Simulation summary

With GGA-PBEsol, we obtain for Pd$_{2}$Te$_{3}$(10$\bar{1}$1) surface in No. 166 (14.3 Å film) a density of states N(E) averaged over approximately E$_{F}$ ± 0.2 eV of 0.481 states/eV per atom. Calculations on In substituting for Sn in SnGeSi$_{10}$ in No. 156 (1 in 4) with WC (remark: doubtful: it includes the strain energy of another functional's geometry) yield an energy of substitution of 0.23 eV.